Computed values

According to rev-vdW-DF2, the band of the Si-Si stretch of Si bonded to three C and Si (mixed with the motion of the slab's own bonds; one mode per cell) at the reacting site after the step Si-H* + SiMe3(NMe2) → Si-SiMe3* + HNMe2 on Si(111) with each topmost Si atom capped by a single H (cell covering 1.2 square nanometres) (remark: the product may have lower forms; less sure, as it couples to atoms that were held) has a harmonic frequency of 409 cm^-1.

According to r²SCAN+rVV10, the band of the bend of OH bonded to Hf and Si (one mode per cell) at the reacting site before the step O-HfCl3* + N2H4 → O-HfCl2(NHNH2)* + HCl (earlier: HfCl4 binds at O-H and loses Cl as HCl) on α-cristobalite SiO$_{2}$(101) with a single-silanol density of 4.9 nm⁻² (cell covering 1.6 square nanometres) (remark: such values missed their lab check in r2SCAN+rVV10) has a harmonic frequency of 1136 cm^-1 and a harmonic wavenumber ν̃ of the deuterated analogue (D instead of H) of 872 cm^-1.